Computed values

PBE0 run on monoclinic HfO2 (space group P21/c), C on O's site next to C on O's site (remark: C_O–C_O(+6) may not be converged; a level of C_O–C_O may be missing) finished: Eb for C(O)^3+ + C(O)^3+ -> (C(O)–C(O))^6+ (positive if bound) = 2.21 eV
HSE run on baddeleyite (zirconia), Sc–Si complex (ScZr–SiZr) (remark: some electrons of Sc_Zr–Si_Zr(-3) may be the host's own; some electrons of Si_Zr(-2) may be the host's own) finished: Eb for Fermi level at the conduction band minimum (positive if bound) = -0.12 eV
HSE run on gallium nitride, C–Sc complex (CGa–ScGa) finished: Eb for Fermi level at the valence band maximum (positive if bound) = 0.64 eV, Eb for Fermi level in the middle of the gap (positive if bound) = 0.38 eV, Eb for Fermi level at the conduction band minimum (positive if bound) = 0.45 eV, Eb for neutral defects (positive if bound) = 0.45 eV
HSE run on α-quartz SiO2 (space group P3221), Ga on Si's site next to interstitial H finished: Eb for Fermi level at the valence band maximum (positive if bound) = 0.57 eV, Eb for Fermi level in the middle of the gap (positive if bound) = 1.89 eV, Eb for Fermi level at the conduction band minimum (positive if bound) = -0.94 eV, Eb for neutral defects (positive if bound) = 6.08 eV
HSE run on β-Ga2O3 (space group C2/m), C on O's site next to C on O's site (remark: the host may rearrange around C_O(+2)) finished: Eb for C(O)^0 + C(O)^2+ -> (C(O)–C(O))^2+ (positive if bound) = 3.41 eV
r²SCAN run on α-alumina, Ge–Ge complex (GeAl–GeAl) (remark: some electrons of Ge_Al–Ge_Al(-4) may be the host's own; some electrons of Ge_Al(-3) may be the host's own) finished: Eb for Ge(Al)^3- + Ge(Al)^- -> (Ge(Al)–Ge(Al))^4- (positive if bound) = -0.46 eV
r²SCAN run on ordered Hf0.5Zr0.5O2 (space group Pc), F–Ta complex (FO–TaHf), chemically ordered alloy (remark: some electrons of Ta_Hf(-3) may be the host's own) finished: Eb for F(O)^+ + Ta(Hf)^3- -> (F(O)–Ta(Hf))^2- (positive if bound) = 0.64 eV